Zr4PtSi (No. 124), Pt_i (q = 0), 24-atom cell, from the pure elements | GAM (remark: doubtful: it includes the strain energy of another functional's geometry) | defect formation energy 3.09 eV
CaLaPt4 (No. 216), V_Pt (q = 0), 24-atom cell, from the pure elements | r²SCAN | defect formation energy 2.53 eV
RhCoNiAl3 (11-20) surface (No. 156), 8.2 Å film | optB88-vdW | work function 4.78 eV
CrRh3 (No. 221) | PBEsol | density of states within about 0.4 eV of the Fermi level 0.996 states/eV per atom | spin polarisation near the Fermi level 32.60 % | largest spin moment on one atom 1.714 μB